[r²SCAN+rVV10] monoclinic niobium vanadium sulfide (Nb₂VS₆) (space group C2/m, No. 12): calculated bandgap energy = 0.00 eV